Computed values

| Compound | Space group | System | Method | Result |
|---|---|---|---|---|
| TiTaAlC | P-6m2 | neutral Ta-on-Al antisite (next to 6 Al and 6 Ta), 32-atom cell | PBEsol+DMFT | largest persistent d-electron local moment in the paramagnet 0.085 Bohr magnetons; maximum equal-time d-shell moment 1.553 Bohr magnetons |
| TiSrF5 | C2/c, monoclinic | - | PBEsol+DMFT | largest persistent d-electron local moment in the paramagnet 0.986 Bohr magnetons; maximum equal-time d-shell moment 1.214 Bohr magnetons |
| Mg2Sc2MnS6 | C2/m | (110) surface, 5.2 Å film | PBEsol+DMFT | largest persistent d-electron local moment in the paramagnet 4.775 Bohr magnetons; maximum equal-time d-shell moment 4.798 Bohr magnetons |
| TaTiSi | P4/nmm, tetragonal | - | PBEsol+DMFT | largest persistent d-electron local moment in the paramagnet 0.215 Bohr magnetons; maximum equal-time d-shell moment 1.648 Bohr magnetons; quasiparticle mass renormalisation 1.183 |
| Nb2Ta | I4/mmm, tetragonal | - | PBEsol+DMFT | largest persistent d-electron local moment in the paramagnet 0.128 Bohr magnetons; maximum equal-time d-shell moment 1.738 Bohr magnetons; quasiparticle mass renormalisation 1.079 |
| KCuF3 | Pm-3m | Cl substituting for F, 8.33% Cl | PBEsol+DMFT | largest persistent d-electron local moment in the paramagnet 0.961 Bohr magnetons; maximum equal-time d-shell moment 0.983 Bohr magnetons |
| V4SeS3 | Pm | - | PBEsol+DMFT | largest persistent d-electron local moment in the paramagnet 0.526 Bohr magnetons; maximum equal-time d-shell moment 1.936 Bohr magnetons; quasiparticle mass renormalisation 1.536 |
| orthorhombic VYO3 | - | - | PBEsol+DMFT | largest persistent d-electron local moment in the paramagnet 1.916 Bohr magnetons; maximum equal-time d-shell moment 2.136 Bohr magnetons |